Calculated properties

CaCo2Si2 (I4/mmm), +1.2% biaxial strain in the (001) plane / hybrid DFT (HSE06) / DOS within ~0.2 eV of EF 0.223 states/eV per atom / E_strain 3.764 meV atom⁻¹ / average in-plane stress (σxx + σyy)/2 (tensile > 0) 3.351 GPa
Al3Rh (C2/c, No. 15) / DFT (PBEsol) / DOS within ~0.2 eV of EF 0.380 states/eV per atom / Hill shear modulus 43.33 GPa / VRH-averaged elastic modulus E 116.8 GPa / Poisson's ratio (Voigt–Reuss–Hill average) 0.347 / polycrystalline longitudinal sound velocity 5.945 km s⁻¹ / aggregate shear-wave velocity VS 2.875 km s⁻¹
Zr3Co (Cmcm) / HSE03 / DOS within ~0.2 eV of EF 1.041 states/eV per atom
NbS2 (R3m, No. 160), in the unit cell of NbSe2 / r²SCAN+D3(BJ) / DOS within ~0.2 eV of EF 1.069 states/eV per atom / average Fermi velocity 1.764 10⁵ m/s
Ta3Mo2 (I4/mmm) / DFT (r2SCAN) / DOS within ~0.2 eV of EF 0.882 states/eV per atom / ħω_p (directional average) 7.062 eV / in-plane Drude plasma frequency 7.499 eV / c-axis Drude plasma frequency 6.095 eV / product of resistivity and electron mean free path, averaged over directions 6.735 10⁻¹⁶ Ω m² / basal-plane ρλ 5.885 10⁻¹⁶ Ω m²
GaInB2P4 (Amm2, No. 38) / vdW-DF-C09 / DOS within ~0.2 eV of EF 0.017 states/eV per atom
LaSiAl (P63/mmc, No. 194), in the unit cell of LaGaAl / DFT (r2SCAN) (remark: doubtful) / DOS within ~0.2 eV of EF 0.307 states/eV per atom
Sn2AuInAg2 (P-4m2, No. 115) / BLYP / DOS within ~0.2 eV of EF 0.447 states/eV per atom